Task: estimate the HSE06 result for AgCrF5 (space group C2/m).
Answer: electronic permittivity 2.82, refractive index 1.68, birefringence 0.297, reflectance below the gap 0.064 and electronic polarisability 8.91 Å³ per formula unit

Task: estimate the r²SCAN result for TaCaO2N (space group Pmc2_1, orthorhombic).
Answer: electronic permittivity 6.09, ionic permittivity 56.0, refractive index 2.47, birefringence 0.423, reflectance below the gap 0.179 and electronic polarisability 9.22 Å³ per formula unit

Q: What does HSE06 give for TaCu3Se2S2 (space group Cmm2, orthorhombic)?
A: The electronic permittivity is 5.61, the refractive index is 2.37, the birefringence is 0.032, the reflectance below the gap is 0.165 and the electronic polarisability is 25.1 Å³ per formula unit.

Q: What does HSE06 give for BiCuP2Se6 (space group R-3)?
A: The electronic permittivity is 8.55, the refractive index is 2.92, the birefringence is 0.711, the reflectance below the gap is 0.240 and the electronic polarisability is 43.1 Å³ per formula unit.